First-principles data

Compound  Space group  System  Method  Result  experiment
CuPd2Fe  I4/mmm  -  PET-OMat-S (machine-learned potential)  shear modulus (VRH average) 55.81 GPa; Young's modulus (Voigt–Reuss–Hill average) 149.6 GPa; elastic stiffness coefficient c11 208.1 GPa; elastic stiffness coefficient c12 107.4 GPa; elastic stiffness coefficient c13 145.9 GPa; elastic stiffness coefficient c33 190.8 GPa  -
La2Al2PbGe3  P3m1  -  LDA  density of states within about 0.4 eV of the Fermi energy 0.454 states/eV per atom; formation energy referenced to the P-3m1 phases of LaAlGe2 and LaAlPb2 40.29 meV/atom  -
CoNaK2N6O12  Fm-3  neutral oxygen vacancy, 44-atom supercell, elemental reference states  PBEsol  formation energy E_f 2.14 eV  -
InAl5Sb6  P3m1  Ge substituting for In, 1 in 4  HSE06  calculated E_LUMO − E_HOMO 0.000 eV  -
Sc8P3S4  C2/m  -  LDA  density of states within about 0.4 eV of the Fermi energy 0.426 states/eV per atom  -
FeMnSr2O6  P4/mmm  neutral strontium vacancy, 40-atom supercell, elemental reference states  PBEsol  formation energy E_f 7.96 eV  -
CrAs2  Cmc21  -  PET-OMat-S (machine-learned potential)  cell volume per atom 15.4 Å³ per atom  -
Sc2C3N6  C2/m  -  PBEsol  E_form -0.75 eV per atom  -
A15 V3Au  Pm-3n  Ti substituting for Au, 1 in 8  SevenNet-0 (machine-learned potential)  energy of substitution 0.38 eV  -
Bi2Sb2S3Te3  C2/m  neutral tellurium vacancy (6-fold site), 30-atom supercell, elemental reference states  SevenNet-l3i5+D3(BJ) (machine-learned potential)  formation energy E_f 1.18 eV  -
AgNbTaS4  P3m1  free-standing 2D crystal, 2 layers thick  LDA  density of states within about 0.2 eV of the Fermi energy 0.406 states/eV per atom  -
Al3Pd2PtZr3  P-62m  -  r²SCAN+SOC  calculated bandgap 0.00 eV  -
orthorhombic NiGe  -  (0 1 0) face, film thickness 6.9 Å  r²SCAN  surface formation energy 1.60 J/m²  -
zircon-type VLuO4  I41/amd  (1 0 0) face, film thickness 10.5 Å  HISS+SOC  calculated bandgap 5.09 eV  bulk VLuO4 (I41/amd): band gap = 3.8 eV (single crystal)
alpha-TeO2  P41212  (101) surface, 8.1 Å film  HISS  E_vac − E_CBM 3.19 eV  -
La4GePTe2  P2/m  phosphorus-site selenium, substitution level 1/4  r²SCAN  energy of substitution -0.89 eV  -